DFT results

Within PBEsol on r²SCAN geometries, one impact of a neutral 5 eV H atom on rearranged a-Si3N4 slab with NH2 and NH species (incident along the normal, on a line that passes 1.12 Å from N 4.2 Å below the top and 0.41 Å from Si 5.2 Å below the top, slab at 0 K, at the moment of the greatest force on the projectile) (remark: not checked against measurements; one trajectory, not a mean; a learned potential made the glass) is found to have an E_pot relative to the resting slab plus the isolated projectile of 3.55 eV.